We ran ωB97X-D3(BJ) on the gas-phase reaction Mo(CO)5 + HOSiH2OSiH2OH → MoH(OSiH2OSiH2OH)(CO)5 (second reactant: a molecular model of a pair of neighbouring silanols; surface modeled: silica) (remark: the path may end in a higher isomer of the product) and found that its ZPE correction to ΔH_rxn is -5.7 kJ/mol.